A C atom (in C4H9O2Sb; bonded to 2 H, O and C) of the adsorbed product of the step O-Sb(OEt)2* + H → O-Sb(OEt)(OCHMe)* + H2 (earlier: Sb(OEt)3 binds at O-H and loses OEt as EtOH) on α-cristobalite SiO2(101) slab with single (Q3) silanols at a coverage of 4.9 nm⁻² (coverage 0.61 × 10¹⁴ cm⁻²) was studied in r2SCAN ΔSCF on r2SCAN+rVV10 geometries (remark: its lab check passed, but had no case like this; the product may have lower forms; less sure, as electrons probably drifted into a level that the hole pulls down), where its C 1s core ionization energy (relative to the vacuum level of the surface with no adsorbate, calibrated using one experimental peak) equals 291.98 eV.
Within r2SCAN ΔSCF on r2SCAN+rVV10 geometries, a C atom (bonded to H, N and C; one of 2 alike) of intact adsorbed pyridine on clean amorphous Al2O3 surface (coverage 0.90 × 10¹⁴ cm⁻²) (remark: one small patch, and a learned potential made the glass; a bond of the surface opens) is found to have a C 1s core ionization energy (relative to the vacuum level of the surface with no adsorbate, calibrated using one experimental peak) of 292.73 eV.
Within HSE06 ΔSCF on r2SCAN+rVV10 geometries, a C atom (bonded to 2 H, C and Al; C-C 1.54 Å, C-Al 2.01 Å) of intact adsorbed AlEt3 on amorphous HfO2 with 6.7 F atoms/nm² (coverage 0.84 × 10¹⁴ cm⁻²) (remark: its lab check passed, but had no case like this; one small patch, and a learned potential made the glass; the surface is metastable, as it has a lower form) is found to have a C 1s core ionization energy (relative to the vacuum level of the surface with no adsorbate, calibrated using one experimental peak) of 288.90 eV.
A C atom (bonded to 3 H and C; C-C 1.52 Å) of intact adsorbed AlEt3 on bare W(110) surface (coverage 0.88 × 10¹⁴ cm⁻²) was studied in r2SCAN ΔSCF on r2SCAN+rVV10 geometries (remark: its lab check passed, but had no case like this; at best metastable, as a reacted form is lower), where its EB(C 1s) (EF = 0, calibrated to one experimental line) equals 284.64 eV.
A C atom (bonded to 3 H and O) of intact adsorbed MeOH on fluorinated wurtzite ZnO(10-10), with 11.9 F per nm² (coverage 0.75 per nm²) was studied in HSE06 ΔSCF on r2SCAN+rVV10 geometries (remark: its lab check passed, but had no case like this; the surface is metastable, as it has a lower form), where its C 1s core ionization energy (relative to the vacuum level of the surface with no adsorbate, calibrated using one experimental peak) equals 292.64 eV.
Within r2SCAN ΔSCF on r2SCAN+rVV10 geometries, a C atom (in C3NiO3; bonded to O and Ni) of the adsorbed product of the step Ni(CO)4 → Ni(CO)3* + CO* on bare Ir(111) surface (coverage 0.98 × 10¹⁴ cm⁻²) (remark: its lab check passed, but had no case like this; the product may have lower forms) is found to have an EB(C 1s) (EF = 0, calibrated to one experimental line) of 285.83 eV.
Within r2SCAN ΔSCF on r2SCAN+rVV10 geometries, a C atom (in C12H29N3Ta; bonded to N and 3 C) of reacted Ta(NtBu)(NEt2)3 (split into C12H29N3Ta (on O and Zr) and C4H10N (on Zr)) on bare monoclinic ZrO2(-111) (coverage 0.56 per nm²) (remark: its lab check passed, but had no case like this; other products may be lower) is found to have a C 1s core ionization energy (relative to the vacuum level of the surface with no adsorbate, calibrated using one experimental peak) of 291.15 eV.
Within r2SCAN ΔSCF on r2SCAN+rVV10 geometries, a C atom (in C2H3O2, which has no bond to the surface; bonded to 3 H and C) of reacted acetic acid (split into C2H3O2 (with no bond to the surface) and H (on N)) on AlN(10-10), with one NH2 on each top Al and one H on each top N (coverage 1.08 per nm²) (remark: its lab check passed, but had no case like this; other products may be lower) is found to have a C 1s core ionization energy (relative to the vacuum level of the surface with no adsorbate, calibrated using one experimental peak) of 289.15 eV.
Within PBEsol ΔSCF on r2SCAN+rVV10 geometries, a C atom (bonded to 3 H and N; one of 2 alike) of intact adsorbed SiMe3(NMe2) on bare Si(111), with adatoms and rest atoms (2×2) (coverage 0.65 per nm²) (remark: its lab check passed, but had no case like this; the real surface's full reconstruction is left out) is found to have a C 1s core ionization energy (relative to the vacuum level of the surface with no adsorbate, calibrated using one experimental peak) of 291.48 eV.
Within r2SCAN ΔSCF on r2SCAN+rVV10 geometries, a C atom (in C2H6N; bonded to 3 H and N; one of 2 alike) of reacted Zr(NMe2)4 (split into C6H18FN3Zr (with F from the slab, with no bond to the surface) and C2H6N (on Si)) on β-Si3N4 (0001) covered by 6.0 F and 6.0 NH per square nanometre (coverage 0.67 × 10¹⁴ cm⁻²) (remark: its lab check passed, but had no case like this; other products may be lower) is found to have a C 1s core ionization energy (relative to the vacuum level of the surface with no adsorbate, calibrated using one experimental peak) of 290.81 eV.
A C atom (bonded to 3 H and C) of intact adsorbed BuSH on clean (010)-oriented NiSi surface (Pnma convention, b shorter than a and c) (coverage 0.89 × 10¹⁴ cm⁻²) was studied in PBEsol ΔSCF on r2SCAN+rVV10 geometries (remark: its lab check passed, but had no case like this; the thin slab distorts; the surface is metastable, as it has a lower form; at best metastable, as a reacted form is lower; the hole is probably overscreened in this small cell), where its EB(C 1s) (EF = 0, calibrated to one experimental line) equals 284.69 eV.
Within r2SCAN ΔSCF on r2SCAN+rVV10 geometries, a C atom (bonded to 3 H and N; one of 8 alike) of intact adsorbed Hf(NMe2)4 on bare Ge(100), with buckled dimers (p(2×2)) (coverage 0.78 per nm²) (remark: its lab check passed, but had no case like this) is found to have a C 1s core ionization energy (relative to the vacuum level of the surface with no adsorbate, calibrated using one experimental peak) of 290.92 eV.
A C atom (bonded to O and 2 C; one of 2 alike) of intact adsorbed acetylacetone (enol) on pristine (101) facet of anatase TiO2 (coverage 0.86 × 10¹⁴ cm⁻²) was studied in r2SCAN ΔSCF on r2SCAN+rVV10 geometries (remark: less sure, as electrons probably drifted into a level that the hole pulls down), where its C 1s core ionization energy (relative to the vacuum level of the surface with no adsorbate, calibrated using one experimental peak) equals 293.17 eV.
A C atom (in C5HF6O2; bonded to H and 2 C) of reacted hexafluoroacetylacetone (enol) (split into C5HF6O2 (on Cu) and H (on O)) on bare Cu2O(111) surface (coverage 0.81 × 10¹⁴ cm⁻²) was studied in HSE06 ΔSCF on r2SCAN+rVV10 geometries (remark: its lab check passed, but had no case like this; another termination may be more stable; the surface is metastable, as it has a lower form; includes a rearrangement of the slab; other products may be lower; less sure, as electrons probably drifted into a level that the hole pulls down), where its C 1s core ionization energy (relative to the vacuum level of the surface with no adsorbate, calibrated using one experimental peak) equals 289.97 eV.
A C atom (bonded to 3 H and Al; one of 2 alike) of intact adsorbed AlMe2Cl on fully NH-covered TiN(111), with NH on the N sites that continue the bulk lattice (coverage 1.08 × 10¹⁴ cm⁻²) was studied in r2SCAN ΔSCF on r2SCAN+rVV10 geometries (remark: its lab check passed, but had no case like this; an idealized termination; a bond of the surface opens; the hole is probably overscreened in this small cell), where its EB(C 1s) (EF = 0, calibrated to one experimental line) equals 283.58 eV.
A C atom (bonded to H, N and C, and to C of the surface; one of 2 alike) of intact adsorbed pyridine on bare 4H-SiC(11-20) (coverage 0.93 × 10¹⁴ cm⁻²) was studied in PBEsol ΔSCF on r2SCAN+rVV10 geometries, where its C 1s core ionization energy (relative to the vacuum level of the surface with no adsorbate, calibrated using one experimental peak) equals 291.04 eV and its carbon 1s core-electron binding energy shift (ΔCEBE) from the same level in the substrate equals 2.94 eV.
A C atom (in C4H13N2OSn; bonded to 3 H and N; C-N 1.48 Å; one of 2 alike) of the adsorbed product of the step O-Sn(NMe2)3* + H2O → O-Sn(NMe2)2(OH)* + HNMe2 (earlier: Sn(NMe2)4 binds at O-H and loses NMe2 as HNMe2) on a-InGaZnO4 with OH coverage of 6.9 nm⁻² (coverage 0.86 × 10¹⁴ cm⁻²) was studied in PBEsol ΔSCF on r2SCAN+rVV10 geometries (remark: its lab check passed, but had no case like this; one small patch, and a learned potential made the glass; the surface is metastable, as it has a lower form; the product may have lower forms), where its C 1s core ionization energy (relative to the vacuum level of the surface with no adsorbate, calibrated using one experimental peak) equals 290.14 eV.
A C atom (bonded to 3 H and Al) of intact adsorbed AlMe on bare Cu(111) (coverage 1.14 per nm²) was studied in r2SCAN ΔSCF on r2SCAN+rVV10 geometries (remark: its lab check passed, but had no case like this; the hole is probably overscreened in this small cell), where its EB(C 1s) (EF = 0, calibrated to one experimental line) equals 283.69 eV.
A C atom (bonded to H, 2 C and Mo, and to Ru of the surface) of intact adsorbed Mo(C6H6)2 on Ru(0001) surface with a 1/4 ML p(2×2) oxygen adlayer in hcp hollow sites (coverage 0.99 × 10¹⁴ cm⁻²) was studied in RPBE ΔSCF on r2SCAN+rVV10 geometries (remark: its lab check passed, but had no case like this; partly dissociated, with a bond stretched by over 18%; at best metastable, as a reacted form is lower; a bond of the surface opens), where its EB(C 1s) (EF = 0, calibrated to one experimental line) equals 284.48 eV.
A C atom (in C6H5CoO; bonded to H, 2 C and Co; one of 5 alike) of the adsorbed product of the step CoCp(CO)2 → Co(C5H5)(CO)* + CO* on bare Pd(111) surface (coverage 0.95 × 10¹⁴ cm⁻²) was studied in PBEsol ΔSCF on r2SCAN+rVV10 geometries (remark: its lab check passed, but had no case like this; may be in another magnetic state; the product may have lower forms), where its EB(C 1s) (EF = 0, calibrated to one experimental line) equals 284.11 eV.
Within PBEsol ΔSCF on r2SCAN+rVV10 geometries, a C atom (in C2H5Ga; bonded to 3 H and C) of reacted GaEt3 (split into C2H5Ga (on Pt) and 2 × C2H5 (on Pt)) on bare Pt(111) surface (coverage 0.94 × 10¹⁴ cm⁻²) (remark: its lab check passed, but had no case like this; other products may be lower; a charge-transfer final state, so the main line may lie higher) is found to have an EB(C 1s) (EF = 0, calibrated to one experimental line) of 284.47 eV.
A C atom (bonded to 2 H and 2 C) of intact adsorbed CpH on bare Rh(111) surface (coverage 1.01 × 10¹⁴ cm⁻²) was studied in PBEsol ΔSCF on r2SCAN+rVV10 geometries (remark: its lab check passed, but had no case like this), where its EB(C 1s) (EF = 0, calibrated to one experimental line) equals 284.21 eV.
Within PBEsol ΔSCF on r2SCAN+rVV10 geometries, a C atom (bonded to 3 H and C) of intact adsorbed EtOH on bare (010)-oriented β-Ga2O3 surface (coverage 0.73 × 10¹⁴ cm⁻²) (remark: its lab check passed, but had no case like this; the surface is metastable, as it has a lower form) is found to have a C 1s core ionization energy (relative to the vacuum level of the surface with no adsorbate, calibrated using one experimental peak) of 290.80 eV.